Calculated properties

r2SCAN-L predicts that a (311) thin film of Ag (thickness ≈ 10 Å, Al substituted for the outermost Ag) has a work function Φ of 4.35 eV.